Computed values

## AuAg₂In (I4̄m2, tetragonal), (100) slab, 8.3 Å thick
WC results
remark: doubtful
work function φ: 4.23 eV

## TaMo2C2 (C2/m)
MACE-MPA-0 (machine-learned potential) results
Voigt–Reuss–Hill shear modulus: 131.6 GPa
isotropic Young's modulus in the Voigt–Reuss–Hill (VRH) scheme: 342.6 GPa
c11: 482.1 GPa
c12: 175.8 GPa
c13: 196.3 GPa
c33: 493.5 GPa

## Na₂Tl₃Br₅ (C2/m, monoclinic), (110) slab, 8.4 Å thick
hybrid DFT (HSE06) results
average nearest-neighbor distance ⟨d_NN⟩: 2.918 Å
height difference between the highest and lowest nuclei in the film: 7.733 Å
smallest interatomic separation: 2.708 Å

## LiNbO3-type ZnGeO₃
hybrid DFT (HSE06) results
lattice parameter a: 5.012 Å
lattice parameter c: 13.05 Å

## delafossite YCuO2 (R-3m), (10-10) surface, 5.1 Å film
DFT-LDA results
work function φ: 4.30 eV

## Ba₂Rh₃IrSn₄ (P4̄m2, tetragonal)
DFT (r2SCAN) results
density of states within about 0.4 eV of the Fermi energy: 0.598 states/eV per atom

## Na₄MgZnCl₄Br₄ (Immm, orthorhombic)
DFT (r2SCAN) results
mean atomic volume: 25.1 Å^3/atom

## In₅NP₄ (I4̄, tetragonal), neutral N-on-P antisite defect, supercell of 30 atoms
HSE12s results
theoretical widest band gap in the vicinity of the Fermi level: 0.634 eV
theoretical occupied-unoccupied gap: 0.634 eV

## CuSnSb₂ (I4̄2d, tetragonal), neutral vacant Cu site, 32-atom supercell, elemental reference states
DFT (PBEsol) results
defect formation enthalpy ΔH_f: 0.52 eV

## KBiSTe (R3m, rhombohedral), (112̄0) slab, 8.6 Å thick
hybrid DFT (HSE06) results
theoretical E_gap: 2.36 eV

## MnFe₂MgN (P4/mmm, tetragonal)
DFT (PBEsol) results
magnetization M: 0.79 μB per atom

## VSnO₄ (I4₁md, tetragonal), (110) slab, 6.9 Å thick
hybrid DFT (HSE06) results
remark: doubtful
electron affinity: 5.74 eV

## hcp Ru (P63/mmc), Zn substituting for Ru, 1 in 36
DFT (PBEsol) results
density of states within about 0.4 eV of the Fermi energy: 0.815 states/eV per atom

## V₅S₄ (I4/m, tetragonal), Ni dopant on a vanadium site (7-fold site), 1 of 15 replaced
PET-OMat-S (machine-learned potential) results
substitutional energy: 1.12 eV

## V₂PdAg (C2/m, monoclinic)
r2SCAN+rVV10 results
mean atomic volume: 14.3 Å^3/atom

## Sc2NbSi2 (P4/mbm), Hf substituting for Sc, 1 in 12
r2SCAN+SOC results
remark: doubtful: it includes the strain energy of another functional's geometry
substitutional energy: -0.37 eV

## Ag12Zn3Ga (P4/mmm), neutral Ag vacancy (site 1 of 5), 32-atom cell
optPBE-vdW results
density of states within about 0.4 eV of the Fermi energy: 0.282 states/eV per atom

## BaCuCrAs₂ (I4̄m2, tetragonal), (100) slab, 4.1 Å thick
HISS results
magnetization M: 0.60 μB per atom

## monoclinic Ga₂S₃ (Cc, monoclinic), Be dopant on a Ga site (site 2 of 2), 1 of 12 replaced
DD-r2SCANH results
remark: doubtful
total spin magnetic moment of the cell: 1 μ_B

## Bi₂Se₂Te (Immm, orthorhombic)
hybrid DFT (HSE06) results
lattice parameter a: 4.283 Å
cell parameter along the b axis: 5.811 Å
lattice parameter c: 13.88 Å
mass density: 6.764 g/cm³
average nearest-neighbor distance ⟨d_NN⟩: 2.952 Å
smallest interatomic separation: 2.912 Å
observed: Bi2Se2Te (tetradymite structure, R-3m): density 7.94 g/cm³ (from X-ray cell)

## In₂SnSiO₆ (P31m, trigonal)
HLE16 results
harmonic average of the effective mass of holes over crystal directions: 1.210 m0
median of the optical transition energies: 8.086 eV

## MgTeMoO₆ (P2₁2₁2, orthorhombic)
rev-vdW-DF2 results
median of the optical transition energies: 6.525 eV

## pyrite-type PtN₂
SCAN results
theoretical widest band gap in the vicinity of the Fermi level: 1.790 eV
theoretical occupied-unoccupied gap: 1.790 eV

## Hf₂₀Pd₁₁Pt (I4/mmm, tetragonal)
r2SCAN+rVV10 results
density of states within about 0.4 eV of the Fermi energy: 0.707 states/eV per atom